Simulation summary

a-InGaZnO₄ (cooling rate 270 K/ps), O atom (bonded to 1 In, 1 Ga and 1 Zn; 3.29 Å from the defect) at interstitial H (charge +1; as a hydroxyl; nearest metals Ga at 2.6 Å, Zn at 2.7 Å, In at 2.7 Å, In at 3.0 Å and In at 3.0 Å) | r²SCAN (remark: such values missed their lab check; a learned potential made the glass; includes a lasting rearrangement of the glass) | quadrupole coupling C_Q of ¹⁷O: 3.40 MHz | field-gradient asymmetry η: 0.17
amorphous In-Ga-Zn oxide (In:Ga:Zn = 1:3:2), O atom (bonded to 1 Ga and 2 Zn; to 1 In, 1 Ga and 2 Zn without the defect; 2.64 Å from the defect) at interstitial H (charge +1; as a hydroxyl; nearest metals Zn at 2.4 Å, Zn at 2.5 Å, In at 2.6 Å, Zn at 2.7 Å and Zn at 3.0 Å) | r²SCAN (remark: such values missed their lab check; a learned potential made the glass) | quadrupole coupling C_Q of ¹⁷O: 4.52 MHz | field-gradient asymmetry η: 0.47